We ran PBE+D3(BJ) on WReS4 (space group P-3m1) and found that its formation enthalpy is -0.7 eV/atom.

When orthorhombic SnAl10InBa10 (space group Pmm2) is calculated with DFT-r2SCAN, the formation enthalpy is -0.4 eV/atom.

When In3Al5N8 (space group Pm) is calculated with SevenNet-0 (machine-learned potential), the formation enthalpy is -0.8 eV/atom.

When tetragonal SnPb4SeTe4 (space group P4mm) is calculated with MACE-MPA-0 (machine-learned potential) (remark: doubtful: it includes the strain energy of another functional's geometry), the formation enthalpy is -0.2 eV/atom.

When cubic NbZrBa2O6 (space group Fm-3m) is calculated with DFT-PBE, the formation enthalpy is -3.0 eV/atom.

We ran PET-OMAD-S (machine-learned potential) on orthorhombic ordered Zr0.5Hf0.5Si (space group Pmmm) and found that its formation enthalpy is -0.6 eV/atom.

When monoclinic Al4PtTi3 (space group Pm) is calculated with DFT-PBE, the formation enthalpy is -0.5 eV/atom.

We ran DFT-PBE on monoclinic ordered Ta0.25Nb0.75C (space group C2/m) and found that its formation enthalpy is -0.6 eV/atom.

We ran RPBE on 4H-ZnSe (space group P63mc) (remark: doubtful: it includes the strain energy of another functional's geometry) and found that its formation enthalpy is -0.7 eV/atom. In the lab, ZnSe (F-43m) shows a formation enthalpy of -163 kJ/mol (298 K).

When orthorhombic Zr2HfO6 (space group Immm) is calculated with DFT-PBE, the formation enthalpy is -3.4 eV/atom.

We ran PET-OMAD-S (machine-learned potential) on orthorhombic Hf7TaSi8 (space group Pmmm) and found that its formation enthalpy is -0.5 eV/atom.

When CsLaNi4As4 (space group C2/m) is calculated with DFT-PBE, the formation enthalpy is -0.5 eV/atom.

We ran DFT (LDA) on monoclinic Re2W2Se7Te (space group Pm) (remark: doubtful: it includes the strain energy of another functional's geometry) and found that its formation enthalpy is -0.3 eV/atom.

When trigonal Mo3WSe5Te3 (space group P3m1) is calculated with MS2 (remark: doubtful: it includes the strain energy of another functional's geometry), the formation enthalpy is -0.5 eV/atom.

We ran SCAN on VO2(B) (space group C2/m) (remark: doubtful: it includes the strain energy of another functional's geometry) and found that its formation enthalpy is -2.7 eV/atom. In experiments on V2O4 (P21/c), the formation enthalpy is -342 kcal/mol (298 K).

When cubic NiMgS2 (space group Fd-3m) is calculated with DFT (LDA), the formation enthalpy is -0.8 eV/atom.

When Pb2ZrSnO6 (space group P4mm) is calculated with DFT-r2SCAN (remark: doubtful: it includes the strain energy of another functional's geometry), the formation enthalpy is -2.2 eV/atom.

We ran MS2 on HfSiO4 (space group Fmmm) (remark: doubtful: it includes the strain energy of another functional's geometry) and found that its formation enthalpy is -3.1 eV/atom. Measurements on HfSiO4 (hafnon (zircon structure), I41/amd) find a formation enthalpy of -2050.6 kJ/mol (298 K, drop solution calorimetry).

We ran PET-OMat-S (machine-learned potential) on rhombohedral Mg2Pb3S3Se2 (space group R3m) and found that its formation enthalpy is -0.8 eV/atom.

When tetragonal Zr2CsP2 (space group I4/mmm) is calculated with PET-OMat-S (machine-learned potential), the formation enthalpy is -0.8 eV/atom.

We ran optB88-vdW on rhombohedral Al3FeSc2 (space group R-3m) (remark: doubtful: it includes the strain energy of another functional's geometry) and found that its formation enthalpy is -0.5 eV/atom.

When trigonal Au2InAs2P (space group P3m1) is calculated with DFT-PBEsol, the formation enthalpy is 0.2 eV/atom.

When trigonal V2TaC2Si (space group P3m1) is calculated with DFT-PBEsol, the formation enthalpy is -0.6 eV/atom.

When hexagonal WSTe (space group P-6m2) is calculated with LAK (remark: doubtful: it includes the strain energy of another functional's geometry), the formation enthalpy is -0.3 eV/atom.

We ran DFT-PBEsol on hexagonal Rb4PCl (space group P-6m2) and found that its formation enthalpy is -0.7 eV/atom.

We ran WC on monoclinic ordered Hf0.5Zr0.5O2 (space group Pc) (remark: doubtful: it includes the strain energy of another functional's geometry) and found that its formation enthalpy is -3.5 eV/atom.

We ran DFT-r2SCAN on Ti3Mo3SiGe2 (space group P-62m) and found that its formation enthalpy is -0.5 eV/atom.

We ran TPSS on tetragonal ordered InAs0.5Sb0.5 (space group P4mm) (relaxed from a Pmm2 structure) (remark: doubtful: it includes the strain energy of another functional's geometry) and found that its formation enthalpy is 0.0 eV/atom.

We ran DFT-r2SCAN on Zr2BiAs3S12 (space group Pm) and found that its formation enthalpy is -0.5 eV/atom.

We ran rSCAN on hexagonal ordered W0.5Mo0.5Se2 (space group P-6m2) (remark: doubtful: it includes the strain energy of another functional's geometry) and found that its formation enthalpy is -0.7 eV/atom.

When BaGe (space group Cmcm) is calculated with DFT (LDA), the formation enthalpy is -0.7 eV/atom.

When GaB6P7 (space group R3m) is calculated with MACE-MPA-0 (machine-learned potential), the formation enthalpy is -0.3 eV/atom.